Simulation summary

Calculations on Ge2 Nb1 Si2 Ti1 [F222] (uniaxially strained by +1% along [010]) with GGA-PBEsol yield a longest distance from Ge to its first shell of neighbours of 2.868 Å and a mean transverse strain of -0.093 %. With GGA-PBE, we obtain for Ge1 Si1 V1 [F222] (+0.8% equibiaxial strain in (010)) a longest distance from Ge to its first shell of neighbours of 2.775 Å and a strain normal to the (010) plane of -0.502 %. With GGA-PBE, we obtain for Ge1 Si3 Ti2 [C222] (uniaxially strained by -1.2% along [001]) a longest distance from Ge to its first shell of neighbours of 2.823 Å and a mean transverse strain of 0.088 %. With GGA-PBE, we obtain for Fe1 Ge2 Ni1 [Pmc21] (-0.75% equibiaxial strain in (001)) a longest distance from Ge to its first shell of neighbours of 2.818 Å and a strain normal to the (001) plane of 0.818 %. With GGA-PBE, we obtain for Ge1 O5 W1 [Pmma] a longest distance from Ge to its first shell of neighbours of 2.009 Å. Calculations on Ge3 Si1 Ti2 [C2] (uniaxially strained by -1% along [001]) with r2SCAN meta-GGA yield a longest distance from Ge to its first shell of neighbours of 2.881 Å and a mean transverse strain of 0.245 %. Calculations on Ge1 Mg1 Na2 O4 [C2/m] (-1.5% equibiaxial strain in (001)) with GGA-PBEsol yield a longest distance from Ge to its first shell of neighbours of 1.976 Å and a strain normal to the (001) plane of 0.662 %. With GGA-PBE, we obtain for Ge2 Pb1 Si16 Sn1 [Pm] (+4.5% equibiaxial strain in (001)) a longest distance from Ge to its first shell of neighbours of 2.513 Å and a strain normal to the (001) plane of -1.582 %. Calculations on Ge1 Ni1 Ru1 Si1 [P21/m] (+1.5% equibiaxial strain in (010)) with GGA-PBE yield a longest distance from Ge to its first shell of neighbours of 3.047 Å and a strain normal to the (010) plane of -1.601 %. With GGA-PBE, we obtain for Ge1 O7 Si1 Y2 [Cm] (+1.5% equibiaxial strain in (010)) a longest distance from Ge to its first shell of neighbours of 1.779 Å and a strain normal to the (010) plane of -1.593 %. Calculations on Ge8 Si7 Sn1 [Cm] (+2.4% equibiaxial strain in (100)) with GGA-PBE yield a longest distance from Ge to its first shell of neighbours of 2.684 Å and a strain normal to the (100) plane of -0.833 %. Calculations on C2 Ge1 Si2 Sn1 [Cm] (uniaxially strained by +1.5% along [010]) with r2SCAN meta-GGA yield a longest distance from Ge to its first shell of neighbours of 2.548 Å and a mean transverse strain of -0.271 %. With GGA-PBEsol, we obtain for Ge1 Sn1 [Imm2] a longest distance from Ge to its first shell of neighbours of 2.649 Å. With GGA-PBEsol, we obtain for Ge1 O6 Si2 [C222] (+1.2% equibiaxial strain in (100)) a longest distance from Ge to its first shell of neighbours of 1.736 Å and a strain normal to the (100) plane of -1.172 %. With r2SCAN meta-GGA, we obtain for Ge1 Pt1 Si1 Ti1 [Pmn21] (uniaxially strained by +1% along [100]) a longest distance from Ge to its first shell of neighbours of 2.695 Å and a mean transverse strain of -0.332 %. With GGA-PBEsol, we obtain for Ge1 Si1 [Cm] (+3.6% equibiaxial strain in (001)) a longest distance from Ge to its first shell of neighbours of 2.515 Å and a strain normal to the (001) plane of -2.264 %. Calculations on Ge1 Ta2 Te1 [Imm2] (-1.5% equibiaxial strain in (010)) with GGA-PBEsol yield a longest distance from Ge to its first shell of neighbours of 2.642 Å and a strain normal to the (010) plane of 1.569 %. Calculations on C2 Ge1 Re4 Si1 Y2 [Amm2] (-1.6% equibiaxial strain in (001)) with GGA-PBEsol yield a longest distance from Ge to its first shell of neighbours of 2.490 Å and a strain normal to the (001) plane of 1.464 %. Calculations on Ge1 In1 O7 Si1 Y1 [P1] (+2% equibiaxial strain in (001)) with GGA-PBE yield a longest distance from Ge to its first shell of neighbours of 1.776 Å and a strain normal to the (001) plane of -1.821 %. Calculations on Ge3Si3N8 [C2] (-0.5% uniaxial strain along [100]) with GGA-PBE yield a longest distance from Ge to its first shell of neighbours of 1.881 Å and a mean transverse strain of 0.123 %. Calculations on Ge2 Pb2 Sc1 Ta1 [C2] (+3% equibiaxial strain in (100)) with GGA-PBE yield a longest distance from Ge to its first shell of neighbours of 3.074 Å and a strain normal to the (100) plane of -1.964 %. Calculations on Ge1 O8 Si2 Zr1 [C2/m] (+0.8% equibiaxial strain in (001)) with r2SCAN meta-GGA yield a longest distance from Ge to its first shell of neighbours of 1.943 Å and a strain normal to the (001) plane of -0.794 %. With DFT-LDA, we obtain for Ge1 Hf1 N8 Si2 Sn2 [Pm] (+0.8% equibiaxial strain in (001)) a longest distance from Ge to its first shell of neighbours of 1.908 Å and a strain normal to the (001) plane of -0.627 %. With GGA-PBEsol, we obtain for Ge1 Pt4 Si3 [Pm] (uniaxially strained by -2% along [100]) a longest distance from Ge to its first shell of neighbours of 2.892 Å and a mean transverse strain of 0.687 %. With rev-vdW-DF2, we obtain for Ge4 S1 Se3 [Pm] (-3% equibiaxial strain in (001)) a longest distance from Ge to its first shell of neighbours of 2.612 Å and a strain normal to the (001) plane of 0.934 %. With GGA-PBEsol, we obtain for Ge1 Pt2 Si1 [Pmc21] (+2% equibiaxial strain in (001)) a longest distance from Ge to its first shell of neighbours of 2.970 Å and a strain normal to the (001) plane of -2.086 %. Calculations on Ge1 Si2 [C2/m] (-1.5% equibiaxial strain in (001)) with GGA-PBEsol yield a longest distance from Ge to its first shell of neighbours of 2.408 Å and a strain normal to the (001) plane of 0.712 %. With GGA-PBEsol, we obtain for Ge1 O4 Sn1 [P21/c] (-1.6% equibiaxial strain in (001)) a longest distance from Ge to its first shell of neighbours of 1.953 Å and a strain normal to the (001) plane of 1.246 %. Calculations on germanium dioxide [Pccn] with r2SCAN meta-GGA yield a longest distance from Ge to its first shell of neighbours of 1.752 Å. Calculations on Ge1 S2 Se2 Si1 [C2] (uniaxially strained by -0.5% along [001]) with DFT-LDA yield a longest distance from Ge to its first shell of neighbours of 2.357 Å and a mean transverse strain of 0.096 %. Calculations on Ge1 Ni2 Si1 [P21/m] (+0.8% equibiaxial strain in (100)) with GGA-PBEsol yield a longest distance from Ge to its first shell of neighbours of 2.787 Å and a strain normal to the (100) plane of -0.811 %. With GGA-PBE, we obtain for C1 Ge2 Si1 [Pmm2] (uniaxially strained by +1% along [010]) a longest distance from Ge to its first shell of neighbours of 2.517 Å and a mean transverse strain of -0.230 %.